compound & symmetry & case & theory & remark & result \\
\hline
gallium arsenide (GaAs) & #216 & substitutional Au on the Ga site at the Ga core of the undissociated 60° dislocation, Burgers vector 1/2⟨110⟩, line along ⟨110⟩, glide plane (111), core structure: glide set, with a 5/7 ring and a single period, one defect per 16.0 Å of line & r²SCAN & - & shortest interatomic distance to Au at the core in charge state -2 2.41 Å; Löwdin atomic charge of Au at the dislocation core (defect charge state -2) 0.56 e; distance of the lowest-energy site from the dislocation core centre, charge state -2 0.6 Å; excess Voronoi volume of its most stable site in the clean dislocation core, for charge state -2 16.6 % \\
F out-diffusion at the Ru/Si-terminated (110) face of RuSi with the CsCl structure & - & subsurface (up to 2.15 Å deep) → surface, most stable site of each, for the weakest-bound F at 9.6 atoms/nm² (7/cell), others still adsorbed & r2SCAN+rVV10 on rescaled rev-vdW-DF2 geometries & not checked against measurements; a host atom moved far off its site; metastable, as a structure with a displaced host atom lies over 1 eV lower; the saddle leads to a state with a displaced host atom; not the effective barrier, as the route passes a lower minimum that would trap the atom & E$_{TS}$ − E$_{IS}$ without zero-point energy 0.22 eV \\
the reaction Mo(NH2)(PF3)2* → Mo(PF3)2* + NH2* on Mo/N-terminated β-Mo2N(001) & - & - & rev-vdW-DF2 & - & Mo-N bond length in the transition state (breaking bond) 3.02 Å; rigid-slab imaginary frequency at the first-order saddle point, given as a positive number 204 1/cm; net Bader charge of the adsorbate at the transition state -1.00 e; ZPVE correction to the forward barrier height -0.07 eV \\
nickel monosilicide (NiSi) & #62 & F-O pair (F off-centre on a vacant Si site and O off-centre on a vacant Ni site), MnP type structure, 96-site supercell, 4.47 Å apart, on lattice sites 4.04 Å apart, sharing no host neighbours, F beside 3 Ni, O beside 3 Si & r²SCAN & - & shortest oxygen-silicon distance 1.74 Å; off-center displacement of O 1.15 Å \\
AlN(10-10), with one OH on each top Al and one H on each top N & - & recoil ejection of Al from the surface, kick along the outward normal to the Al atom, which has 4 Al-N bonds to the surface and lies 3.09 Å below the highest atom, 0.93 nm² cell at 0 K, one trajectory after a recoil of 24.74 eV & r2SCAN molecular dynamics & - & magnetisation integrated within the Al's atomic spheres at t = 4.11 fs 0.00 Bohr magnetons; magnetisation integrated within the Al's atomic spheres at t = 8.5 fs 0.00 Bohr magnetons; magnetisation integrated within the Al's atomic spheres at t = 12.38 fs 0.00 Bohr magnetons; magnetisation integrated within the Al's atomic spheres at t = 17.34 fs 0.00 Bohr magnetons; magnetisation integrated within the Al's atomic spheres at t = 22.76 fs 0.11 Bohr magnetons; magnetisation integrated within the Al's atomic spheres at t = 27.68 fs 0.17 Bohr magnetons \\
cubic yttrium oxide & - & Ca-Ge pair (Ca$_{Y}$–Ge$_{Y}$), charge +1, spin 1/2, on the Y site with 6 O at a mean 2.28 Å and the Y site with 6 O at a mean 2.28 Å, about C1 symmetry, nucleus: Y with 6 O at 2.19 to 2.43 Å, 2.29 Å from the atom with the most spin & HSE & the isotropic part lacks core polarization & ⁸⁹Y principal hyperfine coupling constant (smallest in magnitude) 6.38 MHz; ⁸⁹Y hyperfine A-tensor eigenvalue of second-largest magnitude 6.60 MHz; largest-magnitude principal component of A(⁸⁹Y) 6.95 MHz \\
fluorine interstitial near the heterointerface of an amorphous Al$_{2}$O$_{3}$ film on amorphous InGaZn$_{4}$O$_{7}$ & - & d = 5.3 Å from interface 1 into a-Al$_{2}$O$_{3}$, bonding: 2 Al (q = +1), 1 Al (q = -1) & TASK & one site in one model; includes a wider rearrangement of the stack; involves a charge at which the stack's own anions bond to each other; its depth differs with its charge; the same calculation in HSE06 missed its lab check & effective correlation energy U for defect charge q = 0 -0.16 eV \\
a shorted capacitor of polar (Pca21) ZrO2 (111) between Ru(0001) electrodes & - & 6 cation planes thick, hcp Ru strained to fit the film, abrupt single-domain model, polarization counted from cubic fluorite, with 1/2 N added for each outermost cation at its top interface, polarized toward the top interface & LDA on r2SCAN+rVV10 geometries & not checked against measurements; includes any change in the interface's reconstruction & ΔE(stoichiometric → N-rich interface), with N taken from N$_{2}$ at 0 K, uncorrected -1.47 eV per N added \\
clean GaAs(110) & - & reaction AsH3(g) → AsH2* + H* (dissociative adsorption; AsH2 goes to the Ga atom and H to the Bi atom) at two bonded surface atoms (bare Ga and bare Bi), 1.35 nm² cell & HSE06-D3(BJ)//r2SCAN+rVV10 & r2SCAN+rVV10 missed its lab check on barriers & activation barrier relative to the adsorbed state 1.13 eV; TS energy vs. separated reactants 0.29 eV; backward reaction barrier 0.53 eV \\
Au & Fm-3m & La on Au's site at the coherent twin boundary on (111), relative to its site in the bulk & r2SCAN (VASP) & not checked against measurements & relative energy of the site with local hexagonal stacking at a distance of 0.0 Å from the middle of the fault -0.079 eV; site energy at 2.4 Å from the fault center (cubic stacking) -0.051 eV; site energy at 4.8 Å from the fault center (cubic stacking) -0.005 eV \\
wurtzite gallium nitride & - & Sc-N pair (Sc$_{Ga}$–N$_{i}$), q = -1 & r²SCAN & such values missed their lab check, which had only other elements & initial-state Ga 2p BE shift vs. pristine bulk (one atom, 2.4 Å from defect center) -0.73 eV; initial-state Ga 2p BE shift vs. pristine bulk (one atom, 2.6 Å from defect center) -0.72 eV; initial-state Ga 2p BE shift vs. pristine bulk (one atom, 2.8 Å from defect center) -0.61 eV; initial-state Ga 2p BE shift vs. pristine bulk (one atom, 3.0 Å from defect center) -0.48 eV; initial-state Ga 2p BE shift vs. pristine bulk (one atom, 3.9 Å from defect center) -0.29 eV; initial-state Ga 2p BE shift vs. pristine bulk (one atom, 4.1 Å from defect center) -0.38 eV \\
Ta4N3 & I4/mmm & Ru on Ta's site, vacancy-ordered rock-salt structure, the lowest of the inequivalent sites & r²SCAN & - & Bader charge on Ru 0.23 e; local magnetic moment on Ru 0 Bohr magnetons; trace of the relaxation volume tensor -2.4 Å³; shortest ruthenium-nitrogen distance 2.11 Å \\
the reaction SiH4* → SiH3* + H* on Si-terminated TaSi2(10-12) precovered with 19.6 F per nm² & - & 1.53 nm² cell & optB88-vdW//rev-vdW-DF2 & the same calculation in rev-vdW-DF2 missed its lab check on clean surfaces' barriers; the layer has a lower arrangement that the search missed; the surface itself rearranges; may include a further rebuilding of the surface; only an estimate, as no saddle converged; a reactant or product has no intact minimum & TS energy vs. gas-phase reactant 2.17 eV \\
2H-tungsten diselenide & - & O-P pair (O$_{Se}$–P$_{Se}$), 2H polytype, at the measured lattice, charge 0, C1 symmetry, local vibrational mode: the 3rd highest of 7 & RPBE & - & harm. freq. 467 1/cm \\
GaN (wurtzite), Zn content 8.33% and Ti content 8.33% of cation sites & - & film orientation (0001), biaxial strain 0%, one Ga$_{40}$Zn$_{4}$Ti$_{4}$N$_{48}$ SQS, switching path: uniform, via layered hexagonal & r2SCAN+rVV10 & - & mean anion travel with respect to the cation sublattice 1.258 Å; effective anion charge averaged over the switching path -2.99 e \\
bilayer of MoSiGeN4 (N-Ge-N-Mo-N-Si-N from the bottom) on MoSi2N4 sliding from AbBcBbA BcCaCcB to AbBcBbA CaAbAaC stacking & - & stacking listed bottom to top, anions in uppercase, layers strained to a common in-plane lattice constant & rev-vdW-DF2 & not checked against measurements; this method probably binds layers somewhat too strongly & interlayer binding energy (in AbBcBbA BcCaCcB stacking) 22.10 meV/Å²; sliding barrier (out of AbBcBbA BcCaCcB stacking) 14.10 meV per unit cell; sliding barrier per area (out of AbBcBbA BcCaCcB stacking) 1.899 meV/Å²; sliding barrier (out of AbBcBbA CaAbAaC stacking) 9.44 meV per unit cell \\